Simulation summary

HSE06 run on LaRu2Sb2 in Cmme finished: density of states within about 0.4 eV of the Fermi energy = 0.458 states/eV per atom
PBEsol run on Fe2CoNi5 in Cmmm finished: density of states within about 0.4 eV of the Fermi energy = 0.812 states/eV per atom, spin polarization near the Fermi level = -51.03 %, isotropic shear modulus μ (Hill approximation) = 116.6 GPa, modulus of elasticity (Hill average) = 299.0 GPa, highest Gamma-point phonon wavenumber of the calculated cell = 292.2 cm⁻¹, maximum local spin moment = 2.789 μB
r²SCAN+SOC run on Y2Ir3PtSi4 in C222 finished: density of states within about 0.4 eV of the Fermi energy = 0.419 states/eV per atom
MS-PBEl run on Zr3AuN in Pm-3m finished: density of states within about 0.4 eV of the Fermi energy = 0.643 states/eV per atom